Computed values

According to r²SCAN+U shifted to the HSE06 gap, CsGdFeO3 (space group P21/m) has a long-wavelength index of refraction of 1.93, an electronic dielectric constant of 3.73, a real refractive index (589 nm) of 2.00, a Δn(λ → ∞) of 0.153, a Δn at 589 nm of 0.197 and a direct absorption onset at α = 1 μm⁻¹ of 2.67 eV. At the r²SCAN+rVV10 shifted to the HSE06 gap level, ordered Sr0.5Ca0.5Te2 (space group P4/nbm) shows a refractive index at 589 nm (E ⊥ c) of 4.43 and a RI at 589 nm (along c) of 2.83.